* 2H-WSe2 (P63/mmc) with 6.25% of the Se atoms replaced by Br (2.0×10²¹ cm⁻³), neutral dopants periodically arranged in the layered bulk, cell fixed to the undoped r2SCAN+rVV10 one, spin-orbit interaction omitted: HSE06 on r2SCAN+rVV10 geometries (remark: not checked against measurements; the band is ill-defined at some k-points) fraction of spectral weight remaining in the unfolded band at the Fermi surface (FS) 65 %, site-projected band weight on Br (Fermi surface) 4.0 %, percentage contribution of the replaced atom to the undoped band at the Fermi level 2.3 %